DFT results

r2SCAN+rVV10 gives Cs4AgI2Cl (No. 10) an electron density-of-states effective mass of 1.6 m_e, a N_C (300 K) of 5e+19 cm⁻³, an E_CB2 − E_CB1 of 0.29 eV, a hole effective mass of 3.4 m_e, a m_h* (DOS) of 3.7 m_e and an effective density of states in the valence band at 300 K of 1.8e+20 cm⁻³.
r2SCAN+rVV10 gives TbOI (No. 129) an electron density-of-states effective mass of 5.6 m_e, a N_C (300 K) of 3.4e+20 cm⁻³, an E_CB2 − E_CB1 of 0.00 eV, a hole effective mass of 0.70 m_e, a m_h* (DOS) of 3.6 m_e and an effective density of states in the valence band at 300 K of 1.7e+20 cm⁻³.